| formula | space group | functional | result |
|---|---|---|---|
| PdAsS | P2_13 | DFT-r2SCAN | unscreened Drude plasma energy 2.93 eV; lowest plasmon frequency 20.26 eV; solar energy absorption of an opaque layer 50 %; visible light transmittance of a 10 nm film 38 %; interband ε_2 averaged over 800–2500 nm 26 |
| KSn(SO4)F | P-1 | DFT-r2SCAN | stiffness coefficient c11 23.7 GPa; stiffness coefficient c12 16.8 GPa; stiffness coefficient c13 11.9 GPa; stiffness coefficient c22 60.1 GPa; stiffness coefficient c23 10.0 GPa; stiffness coefficient c33 36.0 GPa |
| Ta3MnFe2 | Cmmm | DFT-r2SCAN | mean atomic volume 14.2 Å³/atom |
| YNbGe | P4/nmm | DFT-r2SCAN | shear modulus μ 56.1 GPa; modulus of elasticity 143 GPa; Poisson ratio (ν) 0.28; ρ_calc 6.63 g/cm^3; inverse volume compressibility 106 GPa; universal elastic anisotropy index 2.2 |